Q: What does r2SCAN+rVV10 give for the polar Pca2₁ phase of Hf0.5Zr0.5O2 with 3.12 cat.% Ba and compensating vacancies on 1.56% of O sites (biaxially strained (+1%) (001) film, single Zr16Hf15BaO63 SQS, coherent polarization reversal by exchange of the polar and nonpolar spacer layers) (remark: not checked against measurements)?
A: The switching barrier is 39.2 meV per formula unit, the energy of the reversed state relative to the start, with the dopants left in place is 23.0 meV per formula unit and the spontaneous polarization (half the charge switched along c) is 45.6 μC/cm².

Q: What does r2SCAN meta-GGA give for Mg on Ga's site next to interstitial H in zinc-blende GaAs [F-43m] (in its lowest form at each charge) (remark: the pair may not be bound)?
A: The relaxation volume (charge -2, Fermi level at the valence band top) is 10.2 Å³, the relaxation volume (charge -2, Fermi level at the conduction band bottom) is -25.3 Å³, the slope of the formation energy with tensile biaxial strain in the (001) plane (charge -2, Fermi level at the valence band top, minimum over orientations) is -59 meV/%, the slope of the formation energy with tensile biaxial strain in the (001) plane (charge -2, Fermi level at the valence band top, maximum over orientations) is -40 meV/%, the slope of the formation energy with tensile strain under uniaxial stress along [110] (charge -2, Fermi level at the valence band top, minimum over orientations) is -39 meV/% and the slope of the formation energy with tensile strain under uniaxial stress along [110] (charge -2, Fermi level at the valence band top, maximum over orientations) is -1 meV/%.

Task: estimate the r2SCAN ΔSCF on r2SCAN+rVV10 geometries result for a Cl atom (bonded to Nb) of intact adsorbed NbCl5 on uncovered (0001) face of ruthenium (surface coverage 0.99 nm⁻²) (remark: not checked against measurements).
Answer: initial-state part of the Cl 2p3/2 shift (relative to Cl bonded to Nb in gaseous NbCl5, a mean over 5 such atoms, after adding the adsorbate-free surface's work function) -1.42 eV

Task: estimate the HSE06 on r2SCAN geometries result for a Ga atom (bonded to 4 O; 3.89 Å from the defect) at interstitial H (charge -1; as H on metal; nearest metals Ga at 1.5 Å, Zn at 2.1 Å, Ga at 2.5 Å, Ga at 2.8 Å and Ga at 2.9 Å) in amorphous Ga-Zn mixed oxide with a molar Ga-to-Zn ratio of 5:1 (remark: such values missed their lab check; a learned potential made the glass; usually not the lowest form at this charge; the sign means little, as η is near 1).
Answer: quadrupole coupling C_Q of ⁷¹Ga 21.5 MHz

Q: What does LAK ΔSCF on r2SCAN geometries give for an O atom (of a hydroxyl; neighbours Ga at 2.16 Å (which has 5 O), In at 2.20 Å (6 O), In at 2.20 Å (6 O); H at 0.969 Å; 0.97 Å from the defect) at an O vacancy holding two H (charge +2; as one H on metal and a hydroxyl; the missing O was bonded to 4 In; nearest metals In at 2.1 Å, In at 2.5 Å, In at 2.6 Å, In at 3.1 Å and In at 3.7 Å) in non-crystalline In–Ga–Zn oxide with [In]:[Ga]:[Zn] = 3:1:1 (remark: a learned potential made the glass; without the cell's charged background, about 0.2 eV higher per unit of positive charge)?
A: The core-level O 1s binding-energy shift (relative to its element's mean in the defect-free film) is 1.92 eV.

Q: What does rev-vdW-DF2//r2SCAN+rVV10 give for the removal of one surface atom as Si(g) on O/4H-SiC(11-20) at 14.9 O per nm², starting from the bare surface (cell area 1.07 nm²) (remark: not checked against measurements; a lower structure may exist; a rebuilt layer, which a real surface needn't reach; an upper bound)?
A: The removal energy (at the easiest site found, with any ligands taken from the surface) is 7.05 eV.

Task: estimate the r2SCAN meta-GGA result for a substitutional Re impurity at the Ti site in tetragonal STO [I4/mcm] (overall spin moment 0 μB when the defect charge is +3, 1 μB when it is +2) (remark: depends on the cell's size; may include a distortion of the host itself; such values missed their lab check).
Answer: emission width at 0 K (hole capture at charge +2) 0.52 eV

Q: What does TASK give for N on Si's site near the interface of pseudomorphic Si0.75Ge0.25 on Si(001) (3.7 Å from interface 1 into the Si, bonded to 4 Si atoms) (remark: one site in one model; one charge is only metastable; the same calculation in HSE06 missed its lab check)?
A: The transition level above valence band of Si0.75Ge0.25 (+1/0) is -0.11 eV.

Task: estimate the rev-vdW-DF2 result for Sb (isolated adatom) on TaN (cubic phase, bare (100) surface, distorted) (remark: the same calculation in r2SCAN+rVV10 missed its lab check on barriers; a lower route may have been missed; a soft, vacancy-free slab, unlike the real crystal).
Answer: hopping diffusion barrier in the easiest direction 0.395 eV and hopping diffusion barrier in the second easiest direction 0.515 eV

Q: What does HISS give for a substitutional Os impurity at the Cd site in cubic cadmium telluride (overall spin moment 1 μB when the defect charge is +1, 2 μB when it is 0) (remark: the spin is unsure; such values missed their lab check)?
A: The emission width at 0 K (electron capture at charge +1) is 0.12 eV and the emission width at 0 K (hole capture at charge 0) is 0.12 eV.

Q: What does r2SCAN+rVV10 give for the band of the Si-O stretch of OH bonded to Mo and Si (mixed with the bend of OH bonded to Si; motion of the slab's own bonds; 2 modes per cell) at the reacting site after the step Mo(CO)6 → Mo(CO)5* + CO on α-cristobalite SiO2(101) slab bearing 4.9 single silanols (≡Si-OH) per square nanometer of surface (simulation cell of 1.6 nm²) (remark: such values missed their lab check in r2SCAN+rVV10; the product may have lower forms)?
A: The harmonic wavenumber of the band's lowest mode is 883 cm-1 and the harmonic wavenumber of the band's highest mode is 889 cm-1.

Q: What does HSE06 hybrid DFT give for a substitutional Te impurity at the P site adjacent to the Ga vacancy in zinc-blende gallium(III) phosphide [F-43m] (charge -1, spin 1/2, about Cs symmetry, nucleus: Ga with 4 P at 2.35 to 2.38 Å, 2.35 Å from the atom with the most spin) (remark: the isotropic part lacks core polarization)?
A: The principal ⁶⁹Ga hyperfine value (smallest in size) is -45.2 MHz, the principal ⁶⁹Ga hyperfine value (middle in size) is -47.8 MHz and the principal ⁶⁹Ga hyperfine value (largest in size) is -51.0 MHz.

Q: What does LAK on r2SCAN geometries give for an O atom (bonded to 1 Ga and 3 Zn; 2.87 Å from the defect) at interstitial H (charge -1; as H on metal; nearest metals Zn at 1.7 Å, Zn at 1.7 Å, Ga at 2.9 Å, Zn at 3.2 Å and Zn at 3.2 Å) in amorphous Ga-Zn mixed oxide with a molar Ga-to-Zn ratio of 1:5 (remark: such values missed their lab check; a learned potential made the glass; usually not the lowest form at this charge)?
A: The quadrupole coupling C_Q of ¹⁷O is 1.47 MHz.

Task: estimate the HSE06 hybrid DFT result for an added F atom (bonded to 1 Al at 1.77 Å; 0.5 Å into the amorphous Al2O3 from the interface) at an As dangling bond (backed by one Al, one Ga and one In) with added F (charge -2; 0.1 Å into the In0.5Ga0.5As from the interface) in a stack of Al2O3 on As-terminated In0.5Ga0.5As(001) (remark: one small model of the interface; the alloy is an ordered stand-in; the passivant doesn't stay bonded at the defect; the defect has rebonded away from its first site).
Answer: intrinsic-atomic-orbital (IAO) charge of F (ground state) -0.55 e

Q: What does HSE06 hybrid DFT give for a regular O atom (as a self-trapping site) near the interface of amorphous HfO2 on amorphous In3GaZn2O8 (at a depth of 4.3 Å in amorphous In3GaZn2O8 from interface 2, 3-fold coordinated by In) (remark: one site in one model)?
A: The net spin moment (charge state 0) is 0.00 μB.

Q: What does HSE06 hybrid DFT give for a substitutional C impurity at the O site adjacent to a substitutional La impurity at the Hf site in hafnia (HfO2) [Pca21] (most favourable atomic arrangement for each defect charge) (remark: the supercell may bias an open shell's anisotropy; a charge isn't stable at this strain; not checked against measurements)?
A: The transition level above the valence band top at +2% biaxial strain in the (001) plane (0/-1) is 3.384 eV and the transition level above the valence band top at +1% strain under uniaxial stress along [100] (0/-1) is 3.309 eV.

Task: estimate the ωB97M-V/C-PCM//B3LYP-D4 with no outer waters result for the half-cell reaction [WOF4(OH)]⁻(aq) + H⁺(aq) + e⁻ ⇌ [WOF4(H2O)]⁻(aq) (remark: the same calculation in ωB97M-V/SMD missed its lab check).
Answer: standard reduction potential vs SHE -0.26 V

Task: estimate the optB86b-vdW on r2SCAN geometries result for a substitutional Sc impurity at the Si site in palladium silicide (Pd2Si) [P-62m] (lowest-energy inequivalent site, rich limits bounded by the elemental phases or spontaneous vacancy formation, competing compounds not considered) (remark: not checked against measurements).
Answer: solution energy (Pd-rich, Sc from bulk Sc) -2.30 eV and solution energy (Si-rich, Sc from bulk Sc) -0.28 eV

Task: estimate the PBEsol on HSE06 geometries result for a substitutional N impurity at the O site in c-indium(III) oxide (charge +2, spin 1/2, about C1 symmetry, nucleus: In with 5 O at 2.09 to 2.19 Å, 3.45 Å from the atom with the most spin).
Answer: quadrupole coupling eQVzz/h of ¹¹⁵In 276 MHz and net spin on the atom (in its Voronoi cell) 0.001 electrons

Task: estimate the r2SCAN+rVV10 result for the reaction Al-N + NH3 → Al-NH2 + H-N of one molecule with one Al-N bond in a-Al3O3N (at one 1.88 Å bond picked for a low transition state and for a low product, with the attacked Al bonded to 4 O and 1 N, and the leaving N to 4 Al at angles of 89°, 109° and 110° to the bond) (remark: a learned potential made the glass; other bonds change too).
Answer: zero-point correction to the energy of the molecule beside the bond before it reacts (relative to the free gas and the empty glass) 0.15 eV

Q: What does rev-vdW-DF2//r2SCAN+rVV10 give for SiMe3Cl adsorbed on bare α-Al2O3(1-102) (molecular adsorption, coverage 0.82 nm⁻²) (remark: not checked against measurements; at best metastable, as a reacted form is lower in r2SCAN+rVV10)?
A: The adsorption energy (negative if bound) is -0.78 eV.

Task: estimate the DD-PBE0 on HSE06 geometries result for Bi on Si's site next to Te on Si's site in diamond cubic Si [Fd-3m] (charge 0, spin 1/2, about C3v symmetry, nucleus: Te with 3 Si at 2.57 to 2.58 Å and 1 Bi at 3.21 Å, part of the defect, 2.57 Å from the atom with the most spin) (remark: probably depends on the cell's size).
Answer: net spin on the atom (in its Voronoi cell) 0.031 electrons

Q: What does DFT (PBEsol) give for interphase-boundary diffusion of F along the coincidence-matched Cu(111)/Ru(0001) interface (heterointerface cell of 13:12 surface cells at 16.1°, Ru lattice strained to fit by -2.7% and -2.7%) (remark: the same calculation in r2SCAN missed its lab check; an idealized interface)?
A: The migration barrier of the pair of substitutional F and a vacancy on Cu sites (along [-101]) is 1.27 eV, the migration barrier of the pair of substitutional F and a vacancy on Cu sites (along [1-21]) is 1.27 eV, the migration barrier of the interstitial F (along [-101]) is 0.61 eV and the migration barrier of the interstitial F (along [1-21]) is 0.61 eV.

Q: What does rev-vdW-DF2 give for the Hf(NH3)Br2* fragmentation step giving HfBr2* + NH3* on a HfN(100) slab with an Hf/N mixed termination?
A: The Hf-N distance in the transition state (breaking bond) is 2.83 Å, the magnitude of the transition state's imaginary frequency (rigid slab) is 162 cm-1, the net Bader charge on the adsorbate in the transition state is -0.23 e and the zero-point correction to the forward barrier is -0.05 eV.

Task: estimate the r2SCAN + transition-state theory with r2SCAN vibrations result for WSi2 [I4/mmm] (0.2 at.% excess Si) (remark: this method missed its lab check on diffusion in compounds; a lower path may exist; may not be converged with the cell's size).
Answer: Arrhenius activation energy at 300 °C of the net-transport (not tracer) diffusivity of whole formula units (along c) 7.64 eV, log10 of the net-transport (not tracer) diffusivity of whole formula units in cm²/s at 100 °C (along c) -103.9, log10 of the net-transport (not tracer) diffusivity of whole formula units in cm²/s at 300 °C (along c) -68.1, log10 of the net-transport (not tracer) diffusivity of whole formula units in cm²/s at 400 °C (along c) -58.1, prefactor of the net-transport (not tracer) diffusivity of whole formula units (along c) 0.1 cm²/s and activation volume of the net-transport (not tracer) diffusivity of whole formula units (along c) 0.31 atomic volumes

Task: estimate the harmonic transition-state theory on optB88-vdW//rev-vdW-DF2 result for CH2CHC(ads) → CHCHC(ads) + H(ads) on Al-terminated Ni2Al3(10-11) (remark: the same calculation in rev-vdW-DF2 missed its lab check on barriers).
Answer: log10 of the forward rate constant in s⁻¹ (200 °C) 3.5, log10 of the forward rate constant in s⁻¹ (300 °C) 5.2, log10 of the forward rate constant in s⁻¹ (400 °C) 6.4 and log10 of the backward rate constant in s⁻¹ (300 °C, per site at unit coverages) 3.5

Q: What does ωB97X-D3(BJ) give for the reactant complex of the gas-phase oxidative addition RhCl3 + HBr → RhHBrCl3 (singlet)?
A: The Br-H distance (bond that the reaction breaks) is 1.43 Å, the Br-H Mayer bond order (bond that the reaction breaks) is 0.93, the Rh-Br distance (bond that the reaction forms) is 2.59 Å, the Rh-Br Mayer bond order (bond that the reaction forms) is 0.45, the Rh-H distance (bond that the reaction forms) is 2.96 Å and the Rh-H Mayer bond order (bond that the reaction forms) is 0.00.

Q: What does RPBE//rev-vdW-DF2 give for the reaction EtCpH* → (EtCp)* + H* on Si-terminated NiSi2(111) precovered with 13.0 Si per nm² (1.15 nm² cell, EtCpH: 1-ethylcyclopentadiene) (remark: not checked against measurements; the surface itself rearranges; the layer rearranges into a higher form than its reference, and a lower one may exist)?
A: The reaction energy (each species adsorbed separately) is 0.34 eV.

Task: estimate the r2SCAN+rVV10 result for the SiHCl3 adsorption complex on clean Ta(110) (molecular adsorption, coverage 0.81 nm⁻²) (remark: at best metastable, as a reacted form is lower in r2SCAN+rVV10).
Answer: net Bader charge on the adsorbate -0.15 e and work function change on adsorption -1.10 eV

Q: What does harmonic transition-state theory on RPBE//rev-vdW-DF2 give for the reaction Ru(acac)2(CO)2* → Ru(CH3C(O)CC(CH3)O)(acac)(CO)2* + H* on Al-terminated RuAl(100) precovered with 1.9 acac per nm² (1.61 nm² cell, acac: acetylacetonate) (remark: any barrier to entering the layer is left out; may be too fast, as any rise to the separated fragments isn't counted)?
A: The log10 of the reaction probability per collision from the gas (300 °C, if the layer doesn't block it) is -12.4.

Task: estimate the r2SCAN meta-GGA result for a substitutional Be impurity at the In site adjacent to a P antisite on the In site in zinc-blende indium(III) phosphide [F-43m] (charge +1, Cs symmetry, local vibrational mode: the 14th highest of 14 found about its light atoms, in a phonon gap) (remark: its lab check passed, but had no case like this; further local modes may be missing; the cell may be too small).
Answer: harmonic wavenumber 189 cm-1

Q: What does LC-ωPBE-D3(BJ)/SMD//B3LYP-D4 with no outer waters give for the aqueous conversion of [WF3(OH)3]²⁻ (octahedral, triplet) to [WOF3(OH)]²⁻ (square pyramidal, singlet) (balanced with H2O(l)) (remark: not checked against measurements)?
A: The standard Gibbs energy change at 25 °C is 94.0 kJ/mol.